DFT results

r2SCAN gives Si on P's site at the Ga core of the perfect 60° dislocation in GaP in F-43m (Burgers vector 1/2⟨110⟩, line along ⟨110⟩, glide plane (111), core structure: glide set, with a 5/7 ring and a single period, one defect per 15.4 Å of line) a nearest-neighbour distance of Si in the bulk, charge state -1 of 2.35 Å and a Lowdin charge of Si, bulk defect in charge state -1 of -0.08 e.